Computed values

formula; case; method; remark; Δz(NH3, t = 181.3 fs) [Å]; Δz(NH3, t = 214.3 fs) [Å]
rearranged form of amorphous Si3N4 with NH2 and NH, then modified (added HF: 5.2 per nm²); recoil ejection of NH3 from the surface, kick along the outward normal to the group NH3 as a whole, which has no covalent bonds to the surface and whose N lies 2.21 Å below the highest atom, 1.16 nm² cell at 0 K, one trajectory after a recoil of 0.5899 eV; r2SCAN molecular dynamics; "may be off, as the trajectory didn't conserve energy well; a learned potential made the glass"; 3.51; 4.01